DFT results

According to r²SCAN, the (001) surface of NaLuTi2O6 [Pmn21] has a surface energy per unit area of 1.25 J/m^2. According to r2SCAN+rVV10, the A15 IrNb$_3$(100) surface has a surface energy per unit area of 3.08 J/m^2. At the r²SCAN level, the (122) surface of Mg4In5Ga [P-1] shows a surface energy per unit area of 0.49 J/m^2. At the r²SCAN level, the Nb$_8$TlLi$_3$O$_{22}$(01$\bar{1}$) surface [P1, No. 1] shows a surface energy per unit area of 0.75 J/m^2.